Simulation summary

With LAK, we obtain for AlCdC2Ni6 (#123) (1 + 1 superlattice) (remark: doubtful: it includes the strain energy of another functional's geometry) a ΔHf of -0.02 eV atom⁻¹.